| Formula | Space group | Case | Functional | Remark | Result |
|---|---|---|---|---|---|
| α-AlF3(01-12) at its fivefold site | - | reaction Al* + 3 F* + 3 SiCl4(g) → Al vacancy + AlCl3(g) + 3 SiFCl3(g) at a top Al atom (originally bonded to 5 F), 1.92 nm² cell | rev-vdW-DF2//r2SCAN+rVV10 | r2SCAN+rVV10 missed its lab check on which materials etch | total reaction energy per atom removed 4.04 eV |
| a 3-layer stack of WS2 in AbA BcB CaC stacking | - | sites lettered from the bottom, anions in capitals, doped by two symmetric gates, carriers at 300 K, atoms held fixed | rev-vdW-DF2 with spin-orbit coupling | not checked against measurements | fraction of the 2DHG in layer 1 from the bottom at sheet density p_s = 0.3×10¹³ cm⁻² 0.16; fraction of the 2DHG in layer 2 from the bottom at sheet density p_s = 0.3×10¹³ cm⁻² 0.57; fraction of the 2DHG in layer 3 from the bottom at sheet density p_s = 0.3×10¹³ cm⁻² 0.28; fraction of the doped electrons in layer 1 from the bottom at n = 0.3×10¹³ cm⁻² 0.42; fraction of the doped electrons in layer 2 from the bottom at n = 0.3×10¹³ cm⁻² 0.43; fraction of the doped electrons in layer 3 from the bottom at n = 0.3×10¹³ cm⁻² 0.15 |
| TMA on the clean TiC(100) surface | - | 0.82 intact molecules per nm² | r2SCAN+rVV10 | - | shortest C(adsorbate)-Ti(surface) bond length 2.60 angstrom; shortest Al(adsorbate)-C(surface) bond length 2.07 angstrom; largest Al-C bond length change upon adsorption 0.064 angstrom |
| bare Mo(110) | - | Cl atom (in Cl3Mo; bonded to Mo, and to 3 Mo of the surface) of the adsorbed product of the step MoCl4* → MoCl3* + Cl* (earlier: MoCl5 dissociates at its bond to Cl), coverage 0.89 per nm² | r2SCAN ΔSCF on r2SCAN+rVV10 geometries | its lab check passed, but had no case like this; the product may have lower forms | binding energy E_b of the chlorine 2p3/2 level with respect to the Fermi energy after calibration to one experimental line 199.56 eV |
| Ti in hcp Ru at the symmetric tilt grain boundary with boundary plane (11-23) and rotation axis [1-100] | - | substitutional at a Ru site 2.0 Å from the GB plane, one solute per 0.83 nm² | DFT-r2SCAN | this method missed its lab check | energy change on moving the solute from a substitutional site in bulk Ru to the segregation site -0.10 eV |
| bilayer of MoSSe (Se-Mo-S from the bottom) on MoSe2 sliding from AbA BcB to AbA CaC stacking | - | stacking order: bottom → top, anions: uppercase, in-plane lattices: strained to match | DFT (LDA) | not checked against measurements | maximum interlayer shear stress τ_max (from AbA CaC stacking) 601 MPa |
| interstitial H in a non-crystalline In-Ga-Zn mixed oxide (In:Ga:Zn = 2:1:1 by moles of metal) | - | mean over samples, Fermi level at the conduction band minimum, against ½H2 | DFT-HSE06 | a learned potential made the glass; not checked against measurements | formation energy at the most stable site in charge state +1 -1.25 eV; lowest formation energy over sites at charge -1, considering only hydride configurations at -1 0.78 eV |
| Ir | Fm-3m | C-C pair (interstitial C), supercell size: 108 sites | PBEsol on rescaled r2SCAN geometries | not checked against measurements; may not be converged with the k-mesh | E_bind for the most energetically favourable geometry found (positive if bound) -0.037 eV |
| silicon (100) surface (2×1) whose dimers each carry one hydrogen atom and one OH group, with all the groups on the same side of the row | - | surface Si atom (bonded to O and 2 Si, and to F of the adsorbate; 1.5 Å below the adsorbate-free surface's top heavy atom) beside reacted F2 (split into 2 × F (on Si)), adsorbed at an areal density of 0.85/nm² | r2SCAN on r2SCAN+rVV10 geometries | other products may be lower | Bader charge on Si in the ground state 1.48 e; Bader charge on Si in the core-hole state, including the charge of the hole 0.86 e |
| the reaction RuHCl3* → RuCl3* + H* on Al-terminated RuAl(100) | - | - | optB88-vdW//rev-vdW-DF2 | this method puts whole depositions too far uphill; a bond is so stretched that an adsorbate may be little more than its pieces | energy of reaction with all species adsorbed separately 0.71 eV |
| gaseous GaEtCl2 | - | name: dichloro(ethyl)gallium | ωB97M-V//ωB97X-D3(BJ) | - | Ga 4p component of the MO hosting the attached electron after geometry relaxation of the anion 35 %; Ga 4s component of the MO hosting the attached electron after geometry relaxation of the anion 26 %; Cl 3p component of the MO hosting the attached electron after geometry relaxation of the anion 16 %; C 2p component of the MO hosting the attached electron after geometry relaxation of the anion 11 %; residual weight of the relaxed anion's extra-electron orbital after projecting out the occupied free-atom shells 8 %; rms radius of the anion orbital holding the extra electron after geometry relaxation 2.1 angstrom |
| methylated amorphous SiO2 (a model of SiOCH), with 2.8 Si-CH3 and 1.4 OH per nm² | - | reaction [C4H10O3Si]H* + RuO4 → [C4H10O3Si]RuO3(OH)* at a full inhibitor layer of butyltrihydroxysilane (bound by Si(nBu)(OH)3 → SiC4H11O3* + H*; 2.8 per nm²), less one molecule per cell,, 1.45 nm² cell, gas at 10 Pa | transition-state theory on optB88-vdW//r2SCAN+rVV10 | not checked against measurements; an unconfirmed saddle; one patch of a glass that a learned potential made; the product can fall back, so it assumes a further step that takes 1 s; the slab may have a lower form; with estimated vibrations | log10 of the net rate per site in s⁻¹ at 150 °C, for this reaction in the absence of competing ones -16.3; log10 of the net rate per site in s⁻¹ at 250 °C, for this reaction in the absence of competing ones -15.6; log10 of the net rate per site in s⁻¹ at 350 °C, for this reaction in the absence of competing ones -15.2 |